Simulation summary

* Sb2SeTe2, atomically thin sheet, εxx = +1.5%, other strain components zero, x ∥ shortest lattice vector: SevenNet-0 (machine-learned potential) E(ε) − E(0) 0.717 meV per atom, in-plane uniaxial stress (+ tensile, − compressive) 0.496 N/m